r²SCAN+rVV10 gives the (102) surface of VS3 (space group P21/m) (ending in half a plane of S over S, V, S, S, half a plane of S and S, from the bulk band edges) a VBM depth below vacuum of 4.9 eV.

hybrid DFT (HSE06) gives the (110) face of Sr$_2$MgWO$_6$ (strontium magnesium tungstate) (space group Fm$\bar{3}$m, #225) (terminated by 2 O over Sr$_2$MgWO$_2$, from the bulk band edges) a VBM depth below vacuum of 7.1 eV.

r²SCAN+rVV10 gives the (10$\bar{1}$) face of BaSr$_5$Te$_6$ (space group C2/m, #12) (terminated by BaSr$_5$Te$_6$ over BaSr$_5$Te$_6$, from the bulk band edges) a VBM depth below vacuum of 4.7 eV.

DFT (r2SCAN) predicts that the (10$\bar{1}$) face of Ag$_3$F$_8$ (space group P2$_1$/c, #14) (terminated by AgF$_3$ over half a layer of F and Ag, from the bulk band edges) has a VBM depth below vacuum of 8.7 eV.